Calculated properties

Calculations on BiNiRh3Te3Y4 in R3m (temperature: 600, bands: hse06, carriers: holes, doping: 19) with perturbation theory (r²SCAN) yield an AMSET input high-frequency relative permittivity of 16.6. Calculations on ScAsTe3 in C2/m (temperature: 600, bands: hse06, carriers: holes, doping: 19) with perturbation theory (r²SCAN) yield an AMSET input high-frequency relative permittivity of 15.6. With perturbation theory (r²SCAN), we obtain for AlPTe4 in P-42c (temperature: 900, bands: hse06, carriers: electrons, doping: 19) an AMSET input high-frequency relative permittivity of 9.3. With perturbation theory (r²SCAN), we obtain for barium lithium hydride (LiBaH3) in Pm-3m (temperature: 900, bands: hse06, carriers: holes, doping: 19) an AMSET input high-frequency relative permittivity of 4.5. Calculations on CdSb2 in Pna2_1 (temperature: 900, bands: hse06, carriers: electrons, doping: 19) with perturbation theory (r²SCAN) yield an AMSET input high-frequency relative permittivity of 12.1. With perturbation theory (r²SCAN), we obtain for chalcopyrite zinc germanium dinitride (temperature: 300, bands: hse06, carriers: holes, doping: 19) an AMSET input high-frequency relative permittivity of 5.6. Calculations on LiAuGa2Te4 in I-42m (temperature: 600, bands: hse06, carriers: electrons, doping: 19) with perturbation theory (r²SCAN) yield an AMSET input high-frequency relative permittivity of 9.9. Calculations on In2SiTe in I-42d (temperature: 300, bands: hse06, carriers: electrons, doping: 19) with perturbation theory (r²SCAN) yield an AMSET input high-frequency relative permittivity of 11.8. With perturbation theory (r²SCAN), we obtain for I6LiTa in R-3 (temperature: 900, bands: hse06, carriers: holes, doping: 19) an AMSET input high-frequency relative permittivity of 7.5. With perturbation theory (r²SCAN), we obtain for AgTe in Pbca (temperature: 600, bands: hse06, carriers: electrons, doping: 19) an AMSET input high-frequency relative permittivity of 12.4. With perturbation theory (r²SCAN), we obtain for Cd2MgSb4Zn in Pc (temperature: 600, bands: hse06, carriers: holes, doping: 19) an AMSET input high-frequency relative permittivity of 18.6. With perturbation theory (r²SCAN), we obtain for Sc2Au3Sb3 in Imm2 (temperature: 300, bands: hse06, carriers: holes, doping: 19) an AMSET input high-frequency relative permittivity of 21.5. Calculations on GaInRb2Te4 in I-42m (temperature: 600, bands: hse06, carriers: electrons, doping: 19) with perturbation theory (r²SCAN) yield an AMSET input high-frequency relative permittivity of 6.4. Calculations on Ge2Te3 in P-31m (temperature: 600, bands: hse06, carriers: electrons, doping: 19) with perturbation theory (r²SCAN) yield an AMSET input high-frequency relative permittivity of 11.6. Calculations on STe5 in C2 (temperature: 300, bands: hse06, carriers: holes, doping: 19) with perturbation theory (r²SCAN) yield an AMSET input high-frequency relative permittivity of 21.2. With perturbation theory (r²SCAN), we obtain for AgCuSiTe3 in Cc (temperature: 600, bands: hse06, carriers: electrons, doping: 19) an AMSET input high-frequency relative permittivity of 12.9. Calculations on BiCs2K in P6_3/mmc (temperature: 600, bands: hse06, carriers: holes, doping: 19) with perturbation theory (r²SCAN) yield an AMSET input high-frequency relative permittivity of 6.7. Calculations on Ba3Bi4 in P213 (temperature: 300, bands: hse06, carriers: holes, doping: 19) with perturbation theory (r²SCAN) yield an AMSET input high-frequency relative permittivity of 14.0. Calculations on AuS in P21/c (temperature: 600, bands: hse06, carriers: holes, doping: 19) with perturbation theory (r²SCAN) yield an AMSET input high-frequency relative permittivity of 11.9. With perturbation theory (r²SCAN), we obtain for AgNaSb2 in P2_12_12_1 an AMSET input high-frequency relative permittivity of 15.7. Calculations on Ba2HgTe3 in Pnma (temperature: 900, bands: hse06, carriers: holes, doping: 19) with perturbation theory (r²SCAN) yield an AMSET input high-frequency relative permittivity of 7.5. With perturbation theory (r²SCAN), we obtain for AuCuTe4W in P-42c (temperature: 600, bands: hse06, carriers: holes, doping: 19) an AMSET input high-frequency relative permittivity of 9.2. With perturbation theory (r²SCAN), we obtain for BiNaSeTe in R-3m an AMSET input high-frequency relative permittivity of 10.8. Calculations on indium antimonate (InSbO4) in P2_1/c (temperature: 300, bands: hse06, carriers: electrons, doping: 19) with perturbation theory (r²SCAN) yield an AMSET input high-frequency relative permittivity of 4.2. Calculations on InGeTe3 in P-31m with perturbation theory (r²SCAN) yield an AMSET input high-frequency relative permittivity of 11.8. With perturbation theory (r²SCAN), we obtain for BiScGe2Te6 in R3 (temperature: 600, bands: hse06, carriers: electrons, doping: 19) an AMSET input high-frequency relative permittivity of 11.9. Calculations on keutschite (AgAsCu2S4) with perturbation theory (r²SCAN) yield an AMSET input high-frequency relative permittivity of 12.0. With perturbation theory (r²SCAN), we obtain for SbScTe3 in R3m (temperature: 300, bands: hse06, carriers: holes, doping: 19) an AMSET input high-frequency relative permittivity of 16.6. With perturbation theory (r²SCAN), we obtain for monoclinic barium bismuth oxide in C2/m (temperature: 900, bands: hse06, carriers: holes, doping: 19) an AMSET input high-frequency relative permittivity of 8.4. Calculations on beryllium dihydride (BeH2) in P4_2/mnm (temperature: 300, bands: hse06, carriers: electrons, doping: 19) with perturbation theory (r²SCAN) yield an AMSET input high-frequency relative permittivity of 5.5. With perturbation theory (r²SCAN), we obtain for AgCu2TaTe4 in P-42m (temperature: 600, bands: hse06, carriers: holes, doping: 19) an AMSET input high-frequency relative permittivity of 8.1. With perturbation theory (r²SCAN), we obtain for Cu2SiTe4Zn in I-4 (temperature: 900, bands: hse06, carriers: holes, doping: 19) an AMSET input high-frequency relative permittivity of 11.0.